1. ordered Sr₂Sb₀.₂₅As₀.₇₅ in Amm2, no. 38: rSCAN (remark: doubtful: it includes the strain energy of another functional's geometry) mixing energy relative to Sr₂Sb and Sr₂As in the I4/mmm structure 9.111 meV per atom
2. ordered Sr₂Sb₀.₅As₀.₅ in Cmcm, no. 63: HSE06 (remark: doubtful: it includes the strain energy of another functional's geometry) mixing energy relative to Sr₂Sb and Sr₂As in the I4/mmm structure 14.14 meV per atom